{"compound": "trigonal MgCd2Zn3S6", "space_group": "P3m1, no. 156", "system": "P3m1 site ordering, fraction of unlike pairs = 7%", "method": "DFT-HSE06", "energy relative to the P3m1 order with 14% unlike pairs [meV/atom]": -0.626}